Simulation summary

scalar-relativistic ωB97M-V predicts that a free pair of neutral aluminum and chromium atoms (lowest-energy electronic solution found, vs. two non-interacting atoms) (remark: not checked against measurements) has an interaction energy ΔE_int at 1.6 Å of 5.484 eV, an interaction energy ΔE_int at 1.8 Å of 2.306 eV, an interaction energy ΔE_int at 2 Å of 0.469 eV, an interaction energy ΔE_int at 2.2 Å of -0.665 eV and an interaction energy ΔE_int at 2.4 Å of -1.165 eV.
RPBE//rev-vdW-DF2 predicts that a (201) slab of PtSi (platinum silicide) (space group Pnma) (outer planes as cut: Si/Pt/Pt/Si at depths of 0.0/0.1/1.1/1.2 Å, axes: 5.7 × 3.6 × 6.0 Å) (remark: not checked against measurements) has a WF of 5.00 eV. In experiments on PtSi (Pnma), the work function is 5.4 eV (approximate mid-value of reported values).
r2SCAN ΔSCF gives a Cu interstitial defect (Cu_i) in zinc-blende Si0.5Ge0.5 (an ordered alloy, charge +1, atom: Si with 4 Ge at 2.40 to 2.44 Å and 1 Cu at 2.46 Å, 2.5 Å from the defect) (remark: such values missed their lab check; one k-point can split like atoms by about 0.3 eV; the frozen core may make Si's shifts 10 to 20% too large) a ΔE_B(Si 2p) relative to the perfect crystal of 0.39 eV, an initial-state Si 2p binding-energy shift with respect to the pristine crystal of 0.43 eV and a final-state contribution to the Si 2p core-level shift relative to the perfect crystal of -0.04 eV.
ωB97M-V//ωB97X-D3(BJ) predicts that the gas-phase dissociation GaCl(NMe2)2⁻ → Ga(NMe2)2⁻ + Cl (remark: not checked against measurements) has a dissociation energy at 0 K of 3.50 eV.
RPBE//rev-vdW-DF2 predicts that the surface reaction CuCl(ads) → Cu(ads) + Cl(ads) on Cu(111) (remark: it probably has a faster way to split) has a forward barrier E_a,fwd, referenced to the adsorbed reactant of 0.24 eV and an E_TS − E(gas-phase reactant) of -1.44 eV.
DD-PBE0 predicts that one N atom replacing one O atom in amorphous In-Zn oxide (In:Zn atomic ratio 1:3) (on the O site with neighbors In (2.08 Å), In (2.11 Å), Zn (2.15 Å) and In (2.35 Å) in the pristine host) (remark: a learned potential made the glass; not checked against measurements, and a related check on crystals missed; a single hole may be bound too weakly; one site in one model) has a (+/0) defect level below the bottom of the conduction band of -0.14 eV, a (0/-) defect level below the bottom of the conduction band of 0.61 eV, a (+/0) defect level above the top of the valence band of 2.99 eV and a (0/-) defect level above the top of the valence band of 2.23 eV.
LDA predicts that wz-GaN:Ca,Si with 16.7% Ca and 16.7% Si as percentages of all cation sites ((0001) film, +2% biaxial strain, one Ga32Ca8Si8N48 SQS) (remark: not checked against measurements) has a static k value perpendicular to the c-axis at fixed strain of 11.79 and a static dielectric constant parallel to c at constant strain, ε_∥^S of 12.12.
transition-state theory on PBE0-D3(BJ) predicts that the gas-phase reaction Ir(MeCp)(C2H4)2 + NH3 → Ir(NH2)(C2H4)2 + MeCpH (remark: not checked against measurements; the saddle lies below the separated products; the barrier from the reactants' complex may be much higher) has a decadic logarithm of the rate per molecule (s⁻¹) at T = 200 °C with 100 Pa of the co-reactant of -15.1, a decadic logarithm of the rate per molecule (s⁻¹) at T = 300 °C with 100 Pa of the co-reactant of -12.2 and a decadic logarithm of the rate per molecule (s⁻¹) at T = 400 °C with 100 Pa of the co-reactant of -10.1.
r²SCAN gives a Zn atom (bonded to 4 O; 3.88 Å from the defect) at an O vacancy holding two H (charge +2; as one H on metal and a hydroxyl; the missing O was bonded to 2 In, 1 Ga and 1 Zn; nearest metals Ga at 1.7 Å, Zn at 2.2 Å, In at 2.3 Å, In at 2.3 Å and In at 3.7 Å) in a-InGaZnO4 (cooling rate 270 K/ps) (remark: such values missed their lab check; a learned potential made the glass) a ⁶⁷Zn NMR quadrupolar coupling parameter C_Q of 26.5 MHz and a quadrupole asymmetry parameter η of 0.34.
r²SCAN predicts that Sb substituting for N (Sb_N) in GaN (gallium nitride) (spin-polarized, total moment 1 μB at charge state +3 and 2 μB at charge state +2) (remark: the spin is unsure; a lower electronic state was found; one charge would lose its carrier to a band; such barriers missed their lab check, and real ones can be far lower) has a hole capture barrier E_b (classical, CCD, initial charge state q = +2) of 0.64 eV.
optB88-vdW//rev-vdW-DF2 predicts that CH3CH(CH2)CH3 adsorbed on Al/Ni-terminated NiAl(110) (remark: the same calculation in rev-vdW-DF2 missed its lab check) has a formation energy referenced to gas-phase CH4 and H2 of 2.52 eV.
optB88-vdW//rev-vdW-DF2 gives the reaction BF* → B* + F* on Mo(111) (remark: the same calculation in rev-vdW-DF2 missed its lab check) a forward barrier E_a,fwd, referenced to the adsorbed reactant of 0.67 eV.
B2GP-PLYP-D3(BJ)//ωB97X-D3(BJ) gives the gas-phase dipolar dissociation e⁻ + RuCl2(CO)4 → RuCl2(CO)3⁻ + CO⁺ + e⁻ (remark: not checked against measurements) a 0 K thermochemical limit for the reaction of 12.34 eV.
transition-state theory on HSE06-D3(BJ)//r2SCAN+rVV10 gives the reaction O-[C4H12NSi]* + HfCp(NMe2)3 → O-Hf(C5H5)(NMe2)2* + [C4H12NSi]NMe2 (HfCp(NMe2)3 = (cyclopentadienyl)tris(dimethylamido)hafnium) at a full inhibitor layer of bis(dimethylamino)dimethylsilane (bound by SiMe2(NMe2)2 + H* → SiC4H12N* + C2H7N; 2.1 per nm²) on amorphous SiO2 with 4.1 OH per nm² (1.45 nm² cell, gas at 10 Pa) (remark: not checked against measurements; an unconfirmed saddle; one patch of a glass that a learned potential made; the slab has a lower form; with estimated vibrations) a log10(k/s⁻¹) from the adsorbed state at 250 °C of -16.1.
dielectric-dependent range-separated hybrid r2SCAN predicts that a vacancy of Se in free-standing monolayer InSe has a favoured charge state q for E_F in the middle of the gap of 0.00 e, a largest stable q (signed) of 2 e and a most negative stable charge state of -1 e.
HSE gives the Ga–Ga complex (Ga_Si–Ga_Si) in Si (silicon) (charge -1, spin 1/2, about D3d symmetry, nucleus: Si with 4 Si at 2.35 to 2.36 Å, 7.61 Å from the atom with the most spin, mean of 6 alike) a net unpaired spin inside the atomic Voronoi polyhedron of 0.006 electrons and a p-projected spin magnetization within the atom's PAW sphere of 0.003 electrons.